DFT results

1. fluorinated monoclinic HfO2(-111), with 18.3 F per nm², surface Hf atom (bonded to 5 F and O, and to N of the adsorbate; 0.1 Å below the adsorbate-free surface's top heavy atom) beside intact adsorbed SiMe3(NMe2), coverage 0.76 per nm²: r²SCAN+rVV10 (remark: the surface is metastable, as it has a lower form; a bond of the surface opens) shortest Hf-F bond distance 1.90 Å, longest Hf–F bond 2.35 Å, d_Hf-O 2.03 Å, Hf–N(ads) bond length 2.28 Å